Within LDA, Ga2 Ir4 Mg1 Sc1 [P4/mmm, #123] is found to have an E_form of -0.67 eV/atom.

Within r2SCAN, Sb4 Se3 Te3 [Immm, #71] is found to have an atomic volume of 29.4 Å³/atom.

Within TASK, Gd2 O5 Zr1 [Cmcm, #63] is found to have a max. atomic spin moment ms of 6.741 μB.

Within r2SCAN+SOC, Ge2 Hf2 Pt1 [C2/m, #12] is found to have a density of states within about 0.2 eV of the Fermi energy of 0.357 states/eV per atom.

Within r2SCAN, the (100) surface of BaAgGaGe2 [I-4m2] (6.9 Å film) is found to have a workfunction of 3.70 eV.

The (100) surface of Nb1 Sb1 Zr1 [Pnma, #62] (14.7 Å film) was studied in HSEsol, where its workfunction equals 2.95 eV.

A freestanding sheet of H1 Rh1 S2 [Pmn21, #31] (1 layer) was studied in evGW0@r2SCAN, where its calculated band gap Eg equals 1.79 eV.

The (010) surface of Cu3 Hf1 Zr1 [Cmcm, #63] (12.6 Å film) was studied in PBEsol, where its density of states within about 0.2 eV of the Fermi energy equals 0.572 states/eV per atom.

Ag1 Sr4 [Fdd2, #43] was studied in PET-OMat-S (machine-learned potential), where its E_form equals -0.09 eV/atom.

The (11-20) surface of BaGeAs [P-6m2] (4.6 Å film) was studied in LDA, where its surface energy per unit area equals 0.54 J m⁻².

The (100) surface of Ca3 Zn1 [Pnma, #62] (7.9 Å film) was studied in PET-MAD-S 1.6 (machine-learned potential) (remark: doubtful), where its surface energy per unit area equals 0.57 J m⁻².

Within EAM (force field), the (100) surface of Ag5 Cu3 [I4mm, #107] (3.9 Å film) is found to have a surface energy per unit area of 1.04 J m⁻².

Mn4GaGe [Cmcm] was studied in HSE06, where its calculated band gap Eg equals 0.00 eV.

Within PBEsol+D3(BJ), MgZnHg2SeTe3 [Pmm2] (remark: doubtful: the gap is so narrow that the bands may be inverted) is found to have an effective mass of electrons of 0.03 m₀.

The (001) surface of K1 Na1 O2 Zn1 [C2/c, #15] (4.4 Å film) was studied in r2SCAN+rVV10, where its ionization potential (IP) equals 3.83 eV.

Nickel incorporated on the cobalt sublattice (next to 8 Si) in Co3 Si5 V1 [I-4m2, #119] (1 in 12) was studied in AM05 (remark: doubtful: it includes the strain energy of another functional's geometry), where its substitution energy equals -0.04 eV.

Within HISS, the (110) surface of Hf1 Mg3 Ni4 [P4/mmm, #123] (4.3 Å film) is found to have a density of states within about 0.2 eV of the Fermi energy of 0.334 states/eV per atom.

AgLiCdSiSe4 [I-4] was studied in optB86b-vdW, where its optical absorption threshold at 10 per micron equals 2.288 eV, its spectral reflectance at 589 nm equals 27.06 %, its n(589 nm) equals 3.139, its extinction coefficient at 589 nm equals 0.290, its n(193 nm) equals 2.247 and its extinction coefficient at 193 nm equals 1.753.

Ni6In2C [Fm-3m] was studied in PBEsol, where its lowest zone-centre optic mode frequency (negative when imaginary) equals 93.80 cm-1.

Ir3PtCu4 [C2/m] was studied in r2SCAN, where its E_form equals 0.15 eV/atom.

Germanium incorporated on the lead sublattice in O1 Pb2 Ti6 [P-3m1, #164] (1 in 6) was studied in TM (remark: doubtful: it includes the strain energy of another functional's geometry), where its substitution energy equals -1.16 eV.

Within HSE06, a neutral interstitial oxygen atom in Cu1 In1 Mn2 Se4 [I-42m, #121] (32-atom cell, from the pure elements) (remark: doubtful: it includes the strain energy of another functional's geometry) is found to have a ΔEf of 1.70 eV.

A freestanding sheet of In2 S2 Se1 [R-3m, #166] (1 layer) was studied in HSE06+D3, where its average distance from each atom to its closest neighbor equals 2.596 angstrom, its vertical distance between the top and bottom atoms equals 6.151 angstrom and its a-axis lattice constant equals 3.844 angstrom.

Al1 B2 N2 P1 [I-4m2, #119] was studied in r2SCAN, where its a-axis lattice constant equals 2.981 angstrom, its lattice parameter c equals 12.64 angstrom, its volumetric mass density equals 3.181 g/cc, its average distance from each atom to its closest neighbor equals 1.774 angstrom and its shortest nearest-neighbor distance equals 1.719 angstrom.